Simulation summary

* Er4Ir7Ge6 [Im-3m]: r2SCAN meta-GGA density of states at the Fermi level with spin-orbit coupling 0.33 per eV per atom
* NbW3Fe8 [P3m1]: r2SCAN meta-GGA density of states at the Fermi level with spin-orbit coupling 0.58 per eV per atom, cohesion energy calculated with SO coupling 5.40 eV atom⁻¹
* barium calcium gold telluride BaCaAuTe₃ [Cmcm]: r2SCAN+rVV10 density of states at the Fermi level with spin-orbit coupling 0.52 per eV per atom
* Ba-Au-Al-Sn compound Ba₂Au₃Al₄Sn [P4̄m2]: r2SCAN meta-GGA density of states at the Fermi level with spin-orbit coupling 0.48 per eV per atom
* strontium nickel tantalum oxide Sr₂NiTaO₆ [I4/m]: r2SCAN+U density of states at the Fermi level with spin-orbit coupling 0.04 per eV per atom
* In₂SbSe [P4/mmm]: r2SCAN+rVV10 density of states at the Fermi level with spin-orbit coupling 0.30 per eV per atom
* barium rhodium iodide Ba₄RhI₄ [C2/m]: r2SCAN+rVV10 density of states at the Fermi level with spin-orbit coupling 0.32 per eV per atom
* lanthanum osmium platinum chloride La₆OsPt₂Cl₃ [C2/m]: r2SCAN+rVV10 density of states at the Fermi level with spin-orbit coupling 0.66 per eV per atom, cohesion energy calculated with SO coupling 5.49 eV atom⁻¹
* yttrium osmium silicide Y₅Os₄Si₁₄ [P2₁/c]: r2SCAN meta-GGA density of states at the Fermi level with spin-orbit coupling 0.33 per eV per atom, cohesion energy calculated with SO coupling 5.74 eV atom⁻¹
* LaScIr2Ga2 [P-3m1]: r2SCAN meta-GGA density of states at the Fermi level with spin-orbit coupling 0.74 per eV per atom
* Sc₄C₂BiP [P6̄m2]: r2SCAN meta-GGA density of states at the Fermi level with spin-orbit coupling 0.16 per eV per atom
* Co-Sn compound Co₂Sn₃ [C2/c]: r2SCAN meta-GGA density of states at the Fermi level with spin-orbit coupling 0.34 per eV per atom
* La-Ru-Au compound La₄Ru₂Au [Cc]: r2SCAN meta-GGA density of states at the Fermi level with spin-orbit coupling 0.61 per eV per atom
* Pd-Ag-Au compound PdAgAu₆ [P4/mmm]: r2SCAN meta-GGA density of states at the Fermi level with spin-orbit coupling 0.29 per eV per atom
* W-Ni-Ir compound W₂NiIr [Pmmm]: r2SCAN meta-GGA density of states at the Fermi level with spin-orbit coupling 0.64 per eV per atom, cohesion energy calculated with SO coupling 6.62 eV atom⁻¹
* Y-Pt compound Y₄Pt₃ [R3̄]: r2SCAN meta-GGA density of states at the Fermi level with spin-orbit coupling 0.49 per eV per atom, cohesion energy calculated with SO coupling 5.69 eV atom⁻¹